At the vdW-DF2 level, K3GdF6 [P21/c] shows a spin magnetic moment of Gd of 6.80 μ_B.